{"formula": "bare rutile TiO2(110)", "case": "ordered monolayer of the amine C12H27N (R-NH2 → RNH2*, R = dodecyl), 5.23 molecules per nm², 2 per cell", "xc": "rev-vdW-DF2", "remark": "sensitive to the slab's thickness; not every molecule is bonded to the surface", "number of tail bonds in the gauche conformation [per cell]": 0, "average number of bonds formed with the substrate [per molecule]": 0.5, "N–Ti adsorption bond length (N of the molecule, Ti of the surface) [Å]": 2.25}
{"formula": "clean wurtzite ZnO(101̄0)", "case": "ordered monolayer of the phosphonic acid C10H6F17O3P (R-PO(OH)2 → RPO3H* + H*, R = 1H,1H,2H,2H-perfluorodecyl, H* on a surface anion), molecules packed at 2.98 per nm², 1 to a cell", "xc": "rev-vdW-DF2", "number of tail bonds in the gauche conformation [per cell]": 0, "average number of bonds formed with the substrate [per molecule]": 2, "average O(molecule)–Zn(surface) bond distance [Å]": 1.96}
{"formula": "bare AlN(101̄0) surface", "case": "ordered monolayer of the carboxylic acid C5H10O2 (R-COOH → RCOO* + H*, R = butyl, H* on a surface anion), molecules packed at 4.32 per nm², 2 to a cell", "xc": "rev-vdW-DF2", "number of tail bonds in the gauche conformation [per cell]": 0, "average number of bonds formed with the substrate [per molecule]": 1.5, "average O(molecule)–Al(surface) bond distance [Å]": 1.84}
{"formula": "bare GaN(101̄0) surface", "case": "ordered monolayer of the sulfonic acid C4H10O3S (R-SO3H → RSO3* + H*, R = butyl, H* on a surface anion), molecules packed at 2.43 per nm², 2 to a cell", "xc": "rev-vdW-DF2", "number of tail bonds in the gauche conformation [per cell]": 1, "average number of bonds formed with the substrate [per molecule]": 2, "average O(molecule)–Ga(surface) bond distance [Å]": 1.99}